{"compound": "BeZnSe₂(110) slab", "space_group": "I4̄2d, tetragonal", "system": "slab thickness = 5.8 Å", "method": "DFT-PBE", "calculated band gap Eg [eV]": 2.16}
{"compound": "CdMnO2", "space_group": "C2/m", "system": "neutral Cd vacancy, 32-atom cell", "method": "DFT (LDA)", "remark": "doubtful: the moment doesn't fit the electron count, so bands are partly filled on this k-mesh", "total spin moment per cell [μB]": 2.454, "largest local magnetic moment (spin contribution) [μB]": 4.669}